DFT results

At the rev-vdW-DF2 level, a neutral Au antisite on the Ga site (4-fold site) in intermetallic SrPdAuGa2 [Cmme] (30-atom supercell) shows an average DOS within approximately ±0.4 eV of the Fermi level of 0.494 states/eV per atom.
At the r²SCAN level, Bi substituting for Sb in MnSb2O6 [P-31m] (16.7% Bi) shows a total spin magnetic moment of the cell of 15 μB and a max. atomic spin moment m_s of 4.446 μB.
At the SOGGA level, a (100)-oriented surface of intermetallic WMo10 [C2/m] (14.3-Å-thick slab) shows a vacuum work function of 4.32 eV.
According to HSE06, a thin (111)-oriented layer of yttrium aluminum carbide Y6Al2C (~11 Å thick, indexed on the ordered crystal's axes, outermost Al replaced by Ga) has a computed E_gap of 0.00 eV.